{"formula": "zinc hafnium fluoride (ZnHfF₆)", "sg": "R3̄, No. 148", "xc": "r2SCAN+D3(BJ)", "calculated lowest direct bandgap [eV]": 7.393}
{"formula": "Sc-Zr-Ni compound ScZrNi₂", "sg": "Fm3̄m, No. 225", "xc": "DFT (LDA)", "mean atomic volume [A^3/atom]": 15.1}
{"formula": "Cd₅HgS₄Se₂", "sg": "P3̄m1, No. 164", "xc": "DFT (r2SCAN)", "lowest zone-centre optic mode frequency (negative when imaginary) [1/cm]": -126.0}
{"formula": "Cu₂In₂SO₃", "sg": "Cm, No. 8", "xc": "DFT (LDA)", "formation energy [eV atom⁻¹]": -1.03}